According to r2SCAN, LaNb₇O₁₉ [P321, #150] has a magnetic moment of 0.00 Bohr magnetons per atom.

At the r2SCAN+U level, barium molybdate [Pna2₁, #33] shows an ε_inf of 3.26, a lowest zone-center optical phonon frequency of 44 cm^-1 and a highest zone-centre phonon wavenumber with the longitudinal-optical (LO) correction of 925 cm^-1.

At the r2SCAN level, HoAgTi₂O₆ [Pm, #6] shows a hydrogenic donor binding energy of 2.4 meV, a hydrogenic donor radius of 27.9 Å and a static dielectric constant for point-charge screening of 111.5.

At the r2SCAN+U+rVV10 level, Ba₈Ti₆O₁₉(O₂) [P4/nmm, #129] shows a mean surface energy of the equilibrium morphology of 0.82 J/m², a largest {hkl} Wulff area fraction of 55 %, a Wulff shape flatness of 2.3, an elongation of the equilibrium crystal shape of 1, a Wulff shape sphericity Ψ of 0.79 and a ΔEf (5 nm particle) of -3.196 eV atom⁻¹.

At the r2SCAN level, Na₂ThOs₄Si₂P₂ [I4/mmm, #139] shows a formation energy from the elements of -0.59 eV atom⁻¹.

At the r2SCAN level, Nb₂W₇C₈O₂ [R3m, #160] shows a volume of 10.8 Å³ per atom.

According to HSE06, Ca3GdPd11AuO16 [Cm] has a theoretical band gap of 0.27 eV.

At the r2SCAN level, ZnBe3Se4 [Pmn21] shows a shear modulus of 47 GPa and an E-modulus of 118 GPa.

At the PBEsol level, MgPtZn [Imma, #74] shows a magnetic moment of 0.00 Bohr magnetons per atom.

At the r2SCAN level, ordered Mg₀.₇₅Zn₀.₂₅O [C2/m, #12] shows a formation energy from the elements of -2.62 eV atom⁻¹.

According to r2SCAN+rVV10, HgF2·H2O [Pnma] has a D_calc of 6.90 g/cm3, a formation energy ΔEcp relative to the most competing phases of 31 meV atom⁻¹ and a cohesion energy of 3.01 eV atom⁻¹.

At the r2SCAN level, A15 V₃Pt(221) surface shows a γ_surf of 2.87 J/m².

According to r2SCAN, Co₁₂Pt₁₇ [I4̄3m, #217] has a D_calc of 16.78 g/cm3, a formation energy ΔEcp relative to the most competing phases of 69 meV atom⁻¹, a cohesion energy of 5.36 eV atom⁻¹ and a total density of states (TDOS) at EF of 0.71 per eV per atom.

According to r2SCAN+rVV10, CsY3Bi2Se2 [R-3m] has a volume of 31.9 Å³ per atom.

At the r2SCAN level, Mg3Pt [Pm-3m] shows a shear modulus of 40 GPa and an E-modulus of 103 GPa.

At the r2SCAN level, CaBAsO₅(011) surface [C2/c, #15] shows a γ_surf of 0.66 J/m².

At the r2SCAN level, Tl₁₂Ru₁₂O₄₁ [P3m1, #156] (remark: the magnetic order is undecided) shows a magnetic moment of 0.00 Bohr magnetons per atom.

At the r2SCANh level, GaAl₄Cr₂V₅O₁₈ [P1̄, #2] shows a maximum on-site magnetic moment of 2.40 Bohr magnetons, a saturation magnetization of 0.00 T and an energy gain of the FM state over the most stable alternative spin configuration of -29 meV per magnetic atom.

According to r2SCAN+U, mercury(II) molybdate(010) surface [P2/c, #13] (on: cation) has a H₂O adsorption energy (ΔE_ads) at a cationic metal or metalloid center of -0.72 eV, a NH₃ adsorption energy (ΔE_ads) at a cationic metal or metalloid center of -1.13 eV and an adsorption energy difference (H₂O minus NH₃) at a metal or metalloid cation site of 0.41 eV.

According to derived from HSE06, and from the study of doping limits (r2SCAN, against HSE06's band edges), AlSi₂₉C₂₉N [Cm, #8] has a separation of the n-type and p-type Fermi-level pinning energies of 1.62 eV.

According to HSE06, Bi₂Ge₃Se₆ [R3m, #160] has a theoretical band gap of 0.00 eV.

According to r2SCAN, the (11-20) surface of LiCa7Mg15GaO24 [P3m1] has a γ_surf of 1.53 J/m².

At the r2SCAN level, ordered Mg₀.₅Cd₀.₅As₂(311) surface [F222, #22] (remark: may be polar) shows a γ_surf of 0.59 J/m².

At the r2SCAN level, NiTi₂S₄ [P2/m, #10] shows a D_calc of 4.11 g/cm3, a formation energy ΔEcp relative to the most competing phases of 18 meV atom⁻¹, a cohesion energy of 5.02 eV atom⁻¹ and a total density of states (TDOS) at EF of 0.36 per eV per atom.

According to r2SCAN+rVV10, against HSE06's band edges, Sb_Te in ordered Mg₀.₅Cd₀.₅Te [P4̄m2, #115] has a distance of the deepest charge transition level from the closer band edge of 0.91 eV, an acceptor ionisation energy (EA − EV) of 0.91 eV, a defect capture barrier Eb (classical) of 0.67 eV and an acceptor-related photoluminescence band maximum ħω_max of 1.05 eV.

At the the study of a magnetic slab (r2SCAN) level, LiMn2Si [F-43m] shows a surface enhancement of the magnetic moment of the most magnetic element of 0.33 Bohr magnetons.

At the r2SCAN+D4 level, Ra₂P(103) surface [I4/mmm, #139] (remark: perhaps lowered by a distortion) shows a γ_surf of 0.18 J/m².

At the the study of adsorption in HSE06+D4 (starting from r2SCAN+rVV10's structures) level, ZnIn₂SnN₄(110) surface [Pmn2₁, #31] shows a ΔE_ads of O (HSE06-D4) of 2.31 eV.

At the r2SCAN+rVV10 level, ordered Sn₀.₁Ge₀.₉ [I4̄, #82] shows a volume of 23.7 Å³ per atom.

According to r2SCAN, ScV₂C₂(101̄4) surface [R3̄m, #166] has a WF of 4.02 eV.

At the r2SCAN level, ordered Hf₀.₂Ti₀.₈N [I4/m, #87] (anion: N) shows a ΔE_hydrolysis (to NH₃) of -1.79 eV per H₂O.

At the r2SCAN level, MoNiB(112) surface [Pnma, #62] (NM calculation) shows a WF of 4.89 eV.